DFT results

c-HfO2
functional: LDA
remark: doubtful: it includes the strain energy of another functional's geometry
energy relative to the Pca21 structure: 35.30 meV/atom